DFT results

Formula; Space group; Theory; Result
hexagonal titanium iron germanide Ti2Fe3Ge; P63/mmc; DFT (r2SCAN); "occupation n_3d per Ti atom 2.9; titanium 3d band centre (filled states only, Fermi level at zero) -1.96 eV; occupation n_3d per Fe atom 6.8; iron 3d band centre (filled states only, Fermi level at zero) -2.62 eV; occupation n_4s per Ge atom 1.4; germanium 4s band centre (filled states only, Fermi level at zero) -9.89 eV"
orthorhombic BaFO2Sb; Cmcm; DFT (r2SCAN); "c-axis hole effective mass 2.0 m0; m_h* along a 9.7 m0; hole effective mass along the b axis 34 m0"
KTaOI4; C2; r²SCAN + SOC; "magnitude of the valence-band spin splitting 28 meV; spin-splitting energy ΔE (CB) 14 meV; conduction band spin splitting parameter α_c 0.16 eV Å"
hexagonal O3S4Sr3V2; P63; DFT (r2SCAN); "mean Bader basin volume V_Bader of Sr 18.2 Å³; mean Bader basin volume V_Bader of V 8.7 Å³; mean Bader basin volume V_Bader of O 16.3 Å³; mean Bader basin volume V_Bader of S 29.4 Å³"